Computed values

SiO₂/Si(001), Si atom (bonded to 4 O at 1.57 to 1.77 Å; 2.5 Å from the defect's centre; 5.3 Å into the amorphous SiO2 from the interface) at a Si dangling bond (backed by three O) (charge +1; 3.4 Å into the amorphous SiO2 from the interface) in a stack; PBEsol ΔSCF on HSE06 geometries (remark: atoms' shifts narrowly missed their lab check; one small model of the interface; a final state kept from drawing electrons into an empty level; the frozen core made Si's shifts 12% too large in test molecules; includes this model's interface dipole); Si 2p CLS vs. the average BE inside defect-free Si: 5.62 eV; initial-state term of the Si 2p XPS chemical shift, measured from the mean peak position within the Si layer of the defect-free model: 3.31 eV; final-state contribution to the Si 2p core-level shift relative to the mean line inside defect-free Si: 2.31 eV
diamond cubic Si (space group Fd-3m), interstitial W, charge 0, atom: Si with 4 Si at 2.33 to 2.40 Å and 1 W at 2.43 Å, 2.4 Å from the defect; PBEsol ΔSCF on r²SCAN geometries (remark: such values missed their lab check; one k-point can split like atoms by about 0.3 eV; the frozen core may make Si's shifts 10 to 20% too large); Si 2p core-level shift (CLS) referenced to the ideal bulk crystal: 0.28 eV